DFT results

Pd4TeSe3I8 (Cm) by r²SCAN+D3(BJ) → density 6.449 g/cm³, mean distance to the nearest neighbour 2.686 Å, lattice constant a 13.71 Å, lattice constant b 7.787 Å, lattice constant c 9.298 Å, β of the conventional cell 110.5 °